Computed values

Compound, Case, Method, Remark, Energy change on moving the solute from a substitutional site in bulk Ru to the segregation site [eV]
hcp-Ru STGB (101̄3)[12̄10] with Cu solute, "solute at the most compressed Ru site of the GB, 1 atom per 0.67 nm²", DFT-r2SCAN, this method missed its lab check, -0.56